Q: What does PBE0-D3(BJ) give for the gas-phase reaction SnMe3(NiPr2) → SnMe3 + NiPr2?
A: The Sn-N internuclear distance to the outgoing ligand in the undissociated reactant is 2.041 Å, the Wiberg-Mayer bond order to the leaving group (total) is 0.80, the relaxed bond stiffness (inverse compliance) of the bond being cleaved is 257 N/m, the sum of Bader atomic charges over the leaving ligand in the reactant is -0.56 e and the D<sub>e</sub> to unrelaxed fragments is 276 kJ/mol.

Task: estimate the DFT-r2SCAN result for O-vacancy defect near the interface between SiO<sub>2</sub> and Si(110) (3.4 Å deep in amorphous SiO<sub>2</sub> measured from interface 2, site bonded to 2 Si atoms, Fermi level at the VBM of Si, O<sub>2</sub> molecules as reservoir) (remark: one site in one model; probably a metastable form; not checked against measurements).
Answer: defect formation energy in charge state +1 6.67 eV

Q: What does HSE06 on r2SCAN geometries give for the IDB* inversion domain boundary on (11-20) in hexagonal silicon carbide (SiC) (space group #186) (repeat distance 29 Å) (remark: not checked against measurements)?
A: The calculated band gap of the perfect crystal is 3.160 eV.

Q: What does HSE06 on r2SCAN geometries give for an O atom (bonded to 1 In, 1 Ga and 1 Zn; 2.51 Å from the defect) at interstitial H (charge +1; as a hydroxyl; nearest metals Zn at 2.4 Å, Ga at 2.6 Å, Ga at 2.6 Å, In at 3.1 Å and Zn at 3.2 Å) in low-density a-InGaZnO<sub>4</sub> model with ρ = 5.53 g·cm⁻³ (remark: such values missed their lab check; a learned potential made the glass)?
A: The ¹⁷O QCC (C_Q) is -4.63 MHz.

Task: estimate the ωB97M-V/SMD//B3LYP-D4 with 12 explicit outer waters result for the monoanion [MoF<sub>3</sub>(OH)(H<sub>2</sub>O)<sub>2</sub>]⁻ in water solution (S = 3/2 state in an octahedral environment).
Answer: Σq_IAO(outer H2O) -0.24 e

Task: estimate the LAK on r2SCAN+rVV10 geometries result for N-doped 2H-WS<sub>2</sub> (P63/mmc) with 1.56% of S sites substituted (5.7×10²⁰ cm⁻³) (layered bulk crystal, periodic neutral dopants, pristine r2SCAN+rVV10 cell, no SOC) (remark: not checked against measurements; the mass is rough, as the band is strongly mixed).
Answer: doped-to-undoped band velocity ratio at the Fermi surface, corrected for supercell band folding 0.85

Task: estimate the harmonic transition-state theory on optB88-vdW//rev-vdW-DF2 result for the elementary step Co(CO)<sub>3</sub>(NO)* + * → Co(CO)<sub>3</sub>* + NO* on Co(0001) (remark: the same calculation in rev-vdW-DF2 missed its lab check on barriers; it probably has a faster way to split).
Answer: base-10 logarithm of the reactive sticking coefficient at 300 °C 0.0

Q: What does transition-state theory on r2SCAN+rVV10 give for the reaction N-H* + MoO2Cl2 → N-MoO2Cl* + HCl at a full inhibitor layer of phenol (bound by phenol → C6H5O* + H*; 1.7 per nm²) on amorphous Si<sub>3</sub>N<sub>4</sub>, surface groups: 4.3 NH<sub>2</sub>/nm² + 4.3 NH/nm² (surface cell area 1.16 nm², p = 10 Pa) (remark: not checked against measurements; its edge-sharing tetrahedra may be unusually reactive; one patch of a glass that a learned potential made; the slab has a lower form; with estimated vibrations)?
A: The log10(net TOF / s⁻¹) at 250 °C, without competing reactions is 0.8, the log10(net TOF / s⁻¹) at 400 °C, without competing reactions is 0.7 and the log10(net TOF / s⁻¹) at 550 °C, without competing reactions is 0.6.

Q: What does DFT-r2SCAN give for Ag at the coincidence-site-lattice (CSL) interface of Cu(111) and trigonal Ta<sub>2</sub>N(0001) with Ta termination (ground-state solute site, one solute per 0.72 nm² of interface, lattice-matched at 13:9 surface cells with a 13.9° twist, Ta<sub>2</sub>N strained by -1.2% and -1.2%) (remark: an idealized interface, with no sites tried inside the Ta2N)?
A: The nearest Cu neighbour distance from the Ag solute is 2.59 Å, the Ag solute charge from Bader analysis is -0.18 e and the Voronoi atomic volume of segregated Ag is 12.6 Å³.

Task: estimate the rev-vdW-DF2 result for a rhenium film strained to the in-plane lattice constant of bare, tantalum-terminated θ-TaN(0001) (remark: the same calculation in r2SCAN+rVV10 missed its lab check on wetting).
Answer: formation energy per atom of monolayer 1 relative to the unstrained bulk metal (negative = wetting) 0.28 eV, differential formation energy per atom of monolayer 2 (reference: unstrained bulk metal) -0.09 eV, differential formation energy per atom of monolayer 3 (reference: unstrained bulk metal) 0.29 eV, change in surface energy on adding the first monolayer, relative to the bulk metal 0.60 J/m2 and binding energy per atom of the first monolayer relative to free atoms (positive = bound) 7.81 eV

Q: What does DFT-r2SCAN give for interstitial O in a stack of amorphous HfO2 between W(110) electrodes (1.2 Å from the electrode's outer plane at interface 1, 8.8×10¹³ per cm²) (remark: one site in one model; includes a wider rearrangement of the stack; not checked against measurements)?
A: The defect formation energy at the electrode Fermi level, referenced to O<sub>2</sub> molecules is -4.51 eV.

Q: What does DD-r2SCAN give for C on O's site in beta-Ga2O3 (space group C2/m) (in its lowest form at each charge) (remark: not checked against measurements)?
A: The lowest eigenvalue of the elastic dipole tensor in charge state 0 (positive for lattice expansion) is -5.1 eV, the intermediate eigenvalue of the elastic dipole tensor in charge state 0 (positive for lattice expansion) is 10.6 eV and the elastic dipole tensor, max. principal value (q = 0, > 0 for expansion) is 12.1 eV.